Computed values

Crystal, Case, Theory, Wiberg bond order between the central Al and the leaving As, Partial charge on the central Al from IAO population analysis [e], Leaving-arsenic IAO charge [e]
"fourth transition structure for aqueous-phase cleavage of Al-As in Al(OH)2(H2O)-AsH2 by H3PO4, as a cluster model of AlAs", "3 further explicit waters, etchant at 1 mol/L, a path on which the metal first binds the new group; at this point: Al-As breaks", ωB97M-V/SMD//B3LYP-D4, 0.16, 1.54, 0.16